Simulation summary

Mo(s) formation from MoI4(g) and 4 SiH(CH3)3(g) with 4 SiI(CH3)3(g) and 2 H2(g) as by-products was studied in ωB97M-V with measured sublimation enthalpies (remark: this method missed its lab check), where its ΔH_rxn(298 K) equals -3.93 eV.
Within r²SCAN, B substituting for Si at the coincidence interface of B20 CoSi(001) with Ta-terminated WC-type TaN(0001) (substituting at the Si site of greatest compression, areal density one solute per 1.54 nm², 8:21 cell matching, rotation angle 0°, TaN in-plane strains of -0.5% and -1.5%) (remark: not checked against measurements; an idealized interface, with no sites tried inside the TaN; the host has moments that may be an artifact; the interface was relaxed in a higher electronic state) is found to have a solute segregation energy, referenced to a substitutional site in bulk CoSi (negative values favour segregation) of -0.54 eV.
Within r²SCAN + Landauer transport, P substituting for Si at the (011) twin boundary in C54 TiSi2 (0.88 solute atoms per nm², with a the shortest axis and c the longest) (remark: this method missed its lab check on pure metals' clean boundaries; the solute hardly binds there; the solute's site lies off the boundary plane; may not be converged) is found to have an increase in resistance-area product over the clean boundary of 0.022 fΩ m², an area-specific resistance of 0.849 fΩ m², a mean electron reflectance of 34.2 % and a Landauer conductance per unit area of 0.4027 ×10¹⁵ S/m².
Within HSE06 (partly with r²SCAN force constants) + T-matrix and Boltzmann transport, a Bi substitutional on Al in α-alumina [R-3c] (isotropic average, with 1e20 neutral defects per cm³) (remark: the same calculation in r2SCAN missed its lab check; may not be converged in the phonon mesh) is found to have a κ_L (300 K, defect mass perturbation only) of 26.2 W/(m·K) and a LTC at 300 K with the defect modelled solely by changes in interatomic force constants of 29.7 W/(m·K).
An O atom (bonded to 3 In and 1 Zn; 3.25 Å from the defect) at an O vacancy (charge +2; the missing O was bonded to 2 In, 1 Ga and 1 Zn; nearest metals Ga at 2.1 Å, In at 2.4 Å, Zn at 2.6 Å, In at 2.8 Å and Zn at 3.2 Å) in amorphous InGaZnO4 was studied in r²SCAN (remark: such values missed their lab check; a learned potential made the glass; includes a lasting rearrangement of the glass), where its ¹⁷O QCC (C_Q) equals -2.77 MHz and its EFG asymmetry parameter η equals 0.83.
The etch step (*O)SnF3 + HF(g) + H2O(g) → *OH + H2O(g) + SnF4(g) (HF breaking the last Sn-O back bond, with H2O as the proton's relay; once the site has reacted with 2 HF; Sn in place of the reacting Si atom; the site also has a dative bond to *OH) on (101) surface of α-cristobalite SiO2 with a single-silanol density of 4.9 nm⁻² (computational cell spanning 1.63 nm² in the surface plane) was studied in RPBE//r²SCAN+rVV10 (remark: not checked against measurements; other bonds change too), where its reaction energy from separated reactants to separated products equals -0.06 eV and its ΔE (separated reactants → adsorbed products) equals -0.36 eV.
Within HSE06+rVV10 on r²SCAN+rVV10 geometries, one Zr atom on free-standing monolayer 1H-MoSe2 with two Se vacancies, one in each face and as close as they can be (where it lands, in a periodic sheet of 79 atoms) is found to have an E_HOMO − E_vac (atom side) of -5.39 eV and an energy of the lowest unoccupied state referenced to the atom-side vacuum level of -3.84 eV.
Within HSE06 ΔSCF on r²SCAN+rVV10 geometries, an O atom (in C2F3O2; bonded to C, and to Si of the surface; one of 2 alike) of reacted CF3COOH (split into C2F3O2 (on Si) and H (on Si)) on clean Si(100)-p(2×2) surface with asymmetric dimers (adsorbed at a surface density of 0.85 × 10¹⁴ per cm²) (remark: not checked against measurements; other products may be lower) is found to have an O 1s BE shift (reference: O attached to C in CF3COOH vapor) of -3.26 eV.
The reaction BH3(g) → BH2* + H* (dissociative adsorption) at the two atoms of one dimer (bare Si and bare Si) on clean Si(001)-2×1 having a lone gallium atom in the subsurface position just under the site (cell cross-section 2.36 nm² parallel to the surface) was studied in HSE06-D3(BJ)//r²SCAN+rVV10 (remark: not checked against measurements), where its E_ads of the unreacted molecule (negative = bound) equals -2.16 eV and its energy change on going from the separated reactants to the product equals -2.05 eV.
substitutional Ag on the Ti site in amorphous TiSi (sample mean, one value per site) was studied in RPBE on r²SCAN geometries (remark: not checked against measurements; a learned potential made the glass; only 2 sites gave a value; sites were chosen for an easy hop of the host's atom), where its vacancy exchange barrier with a neighboring Ti vacancy equals 0.19 eV.
Within r²SCAN, an O atom (bonded to 1 In and 2 Ga at 1.84 to 2.23 Å) in amorphous indium-gallium oxide (1:2 In:Ga) (pristine structure from quench run 2) (remark: such values missed their lab check; a learned potential made the glass) is found to have a ¹⁷O QCC (C_Q) of 4.34 MHz and an EFG asymmetry parameter η of 0.69.
(2,4-dimethylpentadienyl)(ethylcyclopentadienyl)ruthenium adsorbed on OH/NH-covered β-Si3N4(0001), with 6.0 OH nm⁻² and 6.0 NH nm⁻² (1.50 nm² supercell, gas pressure 10 Pa) was studied in transition-state theory on ωB97M-V//r²SCAN+rVV10 (remark: not checked against measurements; the slab has a lower form), where its log₁₀ of the equilibrium fractional surface coverage of the undissociated molecule at 250 °C, reactions excluded equals -4.4.